Compound & Symmetry & Theory & ⟨dNN⟩ (Cd site, 4-fold coordination) [Å] \\
\hline
ordered BaCd2Si1.5Ge0.5O7 & #6 & r²SCAN & 2.180 \\
Cd4Mg2SeTe5 & Cm & r²SCAN & 2.810 \\
PbSnCdSe3 & #11 & HSE06 & 2.685 \\
CdMg2Zn2SeTe4 & Cm & r²SCAN & 2.795 \\
Cs2CdSnTeSe3 & Cm & HSE06 & 2.767 \\
ordered Cd0.25Zn0.75S0.25Se0.75 & #8 & r²SCAN & 2.602 \\